First-principles data

formula, functional, remark, result
rhombohedral Sr3V2O8(01-12)/rhombohedral KLaO2(10-14), r2SCAN+rVV10, -, work of separation 0.73 J/m²; shortest distance across 2.39 Å; interface dipole 0.37 eV
AlPt on amorphous HfO2, r2SCAN with HSE06 band edges, a learned potential made the glass; doubtful, hole barrier 3.748 eV
cubic Ag(111) on a rhombohedral IrF3(0001) substrate, r2SCAN+rVV10 with HSE06 band edges, this method failed a lab check: a barrier's change between two metals on one substrate, electron barrier 1.98 eV; hole barrier 1.25 eV
Pm-3m YZn(110) on I-42d AgAlTe2(110), r2SCAN+rVV10, -, shortest distance across 2.45 Å; interface dipole -0.58 eV
crystalline NbZrC2 on amorphous ZrO2 with 4.5 O/nm² between them, DFT (r2SCAN), a learned potential made the glass; this method failed its lab check, effective work function 3.443 eV
tetragonal Ca4As2O(001)/SiO2(110) (I-42d), r2SCAN+rVV10 with HSE06 band edges, -, valence offset (film less substrate) 4.31 eV; conduction offset (film less substrate) -1.66 eV
cubic RbH(100)/tetragonal CdZnTe2(001) [zincblende (100)], r2SCAN+rVV10 with HSE06 band edges, -, valence offset (film less substrate) -1.03 eV; conduction offset (film less substrate) 1.34 eV
film of Mo(110) on TaN(11−20) (ε-TaN type), r2SCAN+rVV10, -, work of separation 3.65 J/m²; work of adhesion (at most twice the metal's surface energy) 3.65 J/m²; contact angle 85 degrees; spacing 1.84 Å